Simulation summary

Within r²SCAN+rVV10, the band of the torsion of OH bonded to Hf (one mode per cell) at the reacting site before the step O-H* + HfCl4 → O-HfCl3* + HCl on OH-covered monoclinic HfO₂(1̄11) (2.3 terminal OH nm⁻², 2.3 bridging OH nm⁻²) (cell covering 1.3 square nanometres) (remark: not checked against measurements) is found to have a surface-normal component of the infrared intensity per cell of 51 km/mol.
Within r²SCAN with semicore states, an In atom (bonded to 6 O at 2.03 to 2.26 Å) in amorphous InGaZnO4 (defect-free, quenched sample 5) (remark: such values missed their lab check, which had only other elements; a learned potential made the glass) is found to have a ¹¹⁵In quadrupolar coupling constant C_Q of -227 MHz.
monoclinic (P21/c) ZrO2 with Sc on 6.25% of the cation sites and compensating vacancies on 1.56% of the O sites (clamped to the polar phase's (001) plane at 0% biaxial strain, in its own lowest orientation, one quasi-random Zr30Sc2O63 cell) was studied in DFT-PBEsol (remark: not checked against measurements), where its shortest cell edge in the pseudocubic setting equals 5.050 Å, its intermediate axis length of the pseudocubic unit cell equals 5.246 Å and its largest of the three pseudocubic cell lengths equals 5.288 Å.
Within ωB97X-D3(BJ), gaseous SnH3Ph⁻ (doublet, anion of: trihydrido(phenyl)tin) (remark: the ion is at best metastable) is found to have a maximum H–Sn–H valence angle of 167 degrees.
Within transition-state theory on rev-vdW-DF2//r²SCAN+rVV10, tris(cyclopentadienyl)lanthanum adsorbed on bare W(110) (1.13 nm² cell) (remark: this method missed its lab check on desorption; crowded by its periodic images; the adsorbed molecule has a nearly broken bond) is found to have an Arrhenius activation energy Ea,des for desorption of the intact molecule, T = 250 °C of 3.19 eV, a lg(k_des/s⁻¹), molecular desorption, T = 150 °C of -18.5, a lg(k_des/s⁻¹), molecular desorption, T = 250 °C of -11.2, a lg(k_des/s⁻¹), molecular desorption, T = 350 °C of -6.3 and a lg(k_des/s⁻¹), molecular desorption, T = 450 °C of -2.8.
Within DFT-PBEsol, the Ru (112̄8) surface (space group P6₃/mmc, No. 194) (unreconstructed (0001) vicinal) (remark: not checked against measurements) is found to have a surface energy γ of 3.56 J m-2.
Within LAK on r²SCAN geometries, an O atom (bonded to 4 Zn at 1.94 to 1.97 Å) in amorphous ternary oxide containing indium and zinc in a mole ratio of 1 to 1 (sample 1, generated by quenching, no defect introduced) (remark: such values missed their lab check; a learned potential made the glass) is found to have a ¹⁷O quadrupole coupling constant (C_Q) of 1.91 MHz.
Within LAK on r²SCAN geometries, Si:Al (Fd-3m, [Al] = 2.3×10²⁰ cm⁻³, 0.463% of Si sites) (without spin-orbit coupling, periodic arrangement of neutral dopant atoms, undoped bulk r2SCAN cell dimensions) (remark: not checked against measurements) is found to have a Fermi energy below the valence band edge for jellium doping of the pure host to the same hole density of 0.117 eV.